DFT results

Q: What does DFT-PBE give for ordered W0.5Mo0.5N [P3m1, #156] (at a (0001) biaxial strain of -1.6%)?
A: The length of lattice vector a is 2.812 Å and the unit cell dimension c is 11.63 Å.

Task: estimate the DFT-r2SCAN result for a 2D form of ordered Sc2Se0.5Te0.5S2 (remark: doubtful).
Answer: ionization potential (IP) 5.8 eV